DFT results

| compound | symmetry | theory | net spin moment [μB per atom] |
|---|---|---|---|
| Pd7B4 | P2_1/c, monoclinic | DFT (r2SCAN) | 0.00 |